Calculated properties

Mg4Ir2B3 (C2/m) | DFT-r2SCAN | mass density 6.68 g/cc | formation energy ΔEcp relative to the most competing phases -19 meV atom⁻¹ | E_coh per atom 4.80 eV per atom | electronic DOS g(EF) 0.27 per eV per atom